At the HSE06 hybrid DFT level, Mn5Si3-type pentaniobium trisilicide shows a D(E) averaged from about 0.4 eV below to about 0.4 eV above EF of 0.506 states/eV per atom.

At the GGA-PBEsol level, a neutral missing vanadium atom (Va_{V}) (8-fold site) in V₅P₃ (P6₃/mcm) (32-atom supercell, P-rich conditions) shows a defect formation enthalpy ΔHf of -0.1 eV.

At the GGA-PBEsol level, Ca₃PdGa₃Ge₂ (P6̄2m) shows a bulk modulus B0 of 67 GPa.

At the WC level, CoCu₃Al₆ (P3m1) shows a D(E) averaged from about 0.4 eV below to about 0.4 eV above EF of 0.203 states/eV per atom.

According to r2SCAN meta-GGA, neutral interstitial Kr (Krᵢ) in BaCa (R3̄m) (supercell of 32 atoms) has a maximum atomic displacement in the host lattice of 0.678 Å.

According to PET-MAD-S 1.6 (machine-learned potential), RhCu₃Al₆ (P3m1) (remark: without LO-TO splitting) has a highest phonon wavenumber at q = 0 (without LO–TO splitting) of 372 cm-1.

According to DD-RSH-CAM, RbAg₃CdC₆N₆ (P312) has a computed largest energy gap near the Fermi level of 5.950 eV and a computed gap between the highest occupied and lowest unoccupied levels of 5.950 eV.

At the SevenNet-0 (machine-learned potential) level, a Sb atom occupying a Se lattice site (Sb_{Se}) (site 2 of 2) in LaLuCu₂O₂Se₂ (P4mm) (site fraction 1/8) shows a ΔE_sub of 1.8 eV.

According to LAK, Ti substituting for Sc in Mg2ScPd (Cmcm) (1 in 6) has a D(E) averaged from about 0.4 eV below to about 0.4 eV above EF of 0.634 states/eV per atom.

According to r2SCAN meta-GGA, a neutral Tl-on-Os antisite (Tl_{Os}) in OsTlO₃ (R3̄) (40-atom supercell, referenced to the pure elements) has a defect formation enthalpy ΔHf of -0.4 eV.

According to rVV10, an ultrathin sheet of SnSSe (C2/c) (1-layer-thick film) has a cleavage energy of 0.4 J m-2.

At the r2SCAN meta-GGA level, La₅Ta₂O₁₂ (C2/m) shows a mean nearest-neighbour (NN) distance of tantalum for a coordination number of 6 of 2.037 Å.

According to HSE06 hybrid DFT, a neutral missing S atom (v_{S}) in Cd₃STe₂ (Imm2) (30-atom supercell, referenced to the pure elements) (remark: doubtful: it includes the strain energy of another functional's geometry) has a defect formation enthalpy ΔHf of 2.8 eV.

At the optB88-vdW level, a S atom occupying a Se lattice site (S_{Se}) (4-fold site) in BaMgCuSe₃ (Cmcm) (site fraction 1/18) shows a D(E) averaged from about 0.4 eV below to about 0.4 eV above EF of 0.655 states/eV per atom.

According to r2SCAN meta-GGA, ZrTa₂Al₄ (I4/mmm) has a unit-cell parameter a of 6.720 Å and a cell parameter along the c axis of 5.398 Å.

According to HSE06 hybrid DFT, a neutral Al vacancy in Zr5AlC2 (P-6m2) (32-atom cell) has a D(E) averaged from about 0.4 eV below to about 0.4 eV above EF of 0.394 states/eV per atom.

According to MS0, In₂Se₅ (I4/m) has a harmonic average of the effective mass of holes over crystal directions of 0.725 mₑ.

According to vdW-DF-cx, Y₂Zn₆Ge₃ (101̄0) (P6̄2m) (t_film = 12.9 Å) has a work function Φ of 3.5 eV.

According to HSE06 hybrid DFT, Cd₄ZnS₃Se₂ (010) (Cm) (t_film = 6.2 Å) has a computed energy band gap of 2.6 eV.

At the MS1 level, Ba₃As₂S₈ (P3̄m1) shows a volume per atom of 28 Å3/atom.

At the HSE06 hybrid DFT level, SrZn₂AlSi (100) (I4mm) (t_film = 4.2 Å) shows a D(E) averaged from about 0.2 eV below to about 0.2 eV above EF of 0.359 states/eV per atom.

At the PBEsol+D3(BJ) level, cadmium sulfide (P6₃mc) shows a computed largest energy gap near the Fermi level of 1.310 eV and a computed gap between the highest occupied and lowest unoccupied levels of 1.310 eV. In the lab, CdS (phase not stated) shows a band gap of 2.4 eV (bulk crystal).

At the HSE06 hybrid DFT level, LaScNi₂Ga₂ (101̄0) (P3̄m1) (t_film = 14.7 Å) shows a computed energy band gap of 0.0 eV.

According to GGA-PBEsol, Sr₃Ga₄ (100) (Immm) (t_film = 6.4 Å) has a surface energy γ of 0.8 J m-2.